Computed values

crystal	space group	method	volume [A^3/atom]
Cu$_{2}$RuO$_{5}$	P2/m, #10	DFT-r2SCAN	10